Task: estimate the DFT (r2SCAN) result for the (102) surface of Fe2Pt (I4/mmm).
Answer: γ_surf 1.94 J m-2

Q: What does DFT (r2SCAN) give for the (001) surface of Hf12Re5Os4Au5 (P4/mmm)?
A: The γ_surf is 1.43 J m-2.

Task: estimate the DFT-PBEsol result for a (130) slab of Y3Ni2RhSb3 (Imm2) (spin-unpolarized).
Answer: γ_surf 1.27 J m-2

Task: estimate the DFT (r2SCAN) result for a (20-23) slab of LuHgHf2N2 (P63/mmc).
Answer: γ_surf 1.80 J m-2